DFT results

Task: estimate the DFT-r2SCAN result for AuSrBaGe3 (Fmmm) (remark: metallic, and in good metals electrons carry most of the heat).
Answer: B/G 1.48, longitudinal elastic wave velocity (v_l) 3.97 km s⁻¹, transverse elastic wave velocity v_t 2.37 km s⁻¹, mean sound speed 2.62 km s⁻¹, Θ_D 262 K and minimum lattice thermal conductivity κ_min 0.54 W m⁻¹ K⁻¹

Q: What does r²SCAN shifted to the HSE06 gap give for Ru3Zr2Sb2 (R3m)?
A: The calculated offset of the absorption onset above the band gap is 0.15 eV, the direct optical absorption onset E_onset at 10 μm⁻¹ is 1.75 eV, the α_direct at λ = 589 nm is 68 per μm and the photovoltaic efficiency limit of a 0.5 μm film from direct optical transitions is 28.4 %.

Q: What does DFT-r2SCAN give for GaFe3 (I4/mmm)?
A: The ħω_p (intraband, unscreened) is 6.30 eV, the smallest eigenvalue of the unscreened plasma frequency tensor is 6.21 eV, the energy of the lowest plasmon mode is 17.83 eV, the Q_LSP (−ε′/ε″) at 633 nm is 0.15, the solar absorptance of an opaque sample is 38 % and the VLT (10 nm film) is 26 %.

Task: estimate the DFT-r2SCAN result for AgPtMg (C2/m).
Answer: imaginary part of the interband dielectric function at 0.5 eV 34, imaginary part of the interband dielectric function at 0.75 eV 29, imaginary part of the interband dielectric function at 1 eV 28, imaginary part of the interband dielectric function at 1.25 eV 21, imaginary part of the interband dielectric function at 1.5 eV 16 and imaginary part of the interband dielectric function at 2 eV 14

Q: What does r²SCAN+U+rVV10 give for Ag2CuSe2O6 (C2/m)?
A: The Bader partial charge averaged over Ag sites is 0.69 e, the Bader partial charge averaged over Cu sites is 1.22 e, the Bader partial charge averaged over Se sites is 2.03 e and the Bader partial charge averaged over O sites is -1.11 e.

Task: estimate the DFT-r2SCAN result for Mg2Ru5GeSi2 (P4/mbm).
Answer: cell volume per atom 14.5 A^3/atom

Q: What does DFT-r2SCAN give for Ga8Pd4Ca (I4/mmm)?
A: The reflectance (λ = 450 nm) is 61 %, the reflectance (λ = 550 nm) is 61 %, the reflectance (λ = 633 nm) is 62 % and the reflectance (λ = 650 nm) is 61 %.

Q: What does DFT-r2SCAN give for BiRh7 (Fm-3m)?
A: The free-carrier plasma frequency is 5.57 eV, the root mean square (RMS) electron velocity on the Fermi surface is 4.03 ×10⁵ m/s and the ρ_0λ product is 6.85 ×10⁻¹⁶ Ω m².